## Al2LiH7 (#15)
DFT (r2SCAN) results
remark: the crystal is unstable
energy required to liberate one H2 molecule: 0.14 eV per molecule

## Mg2RhH5 (P4/nmm)
DFT (r2SCAN) results
energy required to liberate one H2 molecule: 0.66 eV per molecule
mass of H2 liberated in step 1 per unit mass of starting material: 0.64 %

## Ca2SrH6 (#62)
DFT (r2SCAN) results
remark: the crystal is unstable
energy required to liberate one H2 molecule: 1.90 eV per molecule

## MgBeH4 (I41/a)
DFT (r2SCAN) results
remark: the crystal is unstable
energy required to liberate one H2 molecule: -0.02 eV per molecule

## Be2Rh3Li14H11 (#107)
DFT (r2SCAN) results
remark: the crystal is unstable
energy required to liberate one H2 molecule: 1.69 eV per molecule

## Y3PrH6 (#166)
r²SCANh results
remark: the crystal is unstable
energy required to liberate one H2 molecule: 2.29 eV per molecule

## AlLiH4 (#62)
DFT (r2SCAN) results
remark: the crystal is unstable
energy required to liberate one H2 molecule: -0.01 eV per molecule